| Compound | Symmetry | System | Functional | Remark | Result |
|---|---|---|---|---|---|
| As1 B3 N2 | P3m1 | - | HSE06 | - | N(E) within ~0.4 eV of EF 0.057 states/eV per atom |
| Ir3 Ru1 | P-6m2 | - | rVV10 | - | N(E) within ~0.4 eV of EF 1.043 states/eV per atom |
| Ba2 F1 N2 | C2/c | - | PBEsol | - | N(E) within ~0.4 eV of EF 0.342 states/eV per atom |
| Cu1 O6 Po1 Ra2 | Fm-3m | selenium dopant on a polonium site, 1 in every 4 substituted | HSE06 | - | N(E) within ~0.4 eV of EF 0.239 states/eV per atom |
| Si3 Zr5 | Fmmm | - | HSE06 | - | N(E) within ~0.4 eV of EF 0.700 states/eV per atom |
| Cr3NAs | I4/mcm | - | PBEsol | doubtful | N(E) within ~0.4 eV of EF 0.835 states/eV per atom; spin polarization near the Fermi level 7.70 %; Voigt–Reuss–Hill shear modulus 123.7 GPa; Hill-averaged Young's modulus 311.3 GPa; elastic stiffness constant C11 412.0 GPa; elastic stiffness constant C12 136.1 GPa |
| Ni3 Pt1 Si4 Zr2 | P-4m2 | - | r²SCAN+rVV10 | - | N(E) within ~0.4 eV of EF 0.433 states/eV per atom |
| D019 MoCo3 | - | niobium dopant on a molybdenum site, 1 in every 6 substituted | HISS | - | N(E) within ~0.4 eV of EF 0.410 states/eV per atom; spin polarization near the Fermi level 9.16 %; total spin moment per cell 35.25 μB; max. atomic spin moment ms 1.971 μB |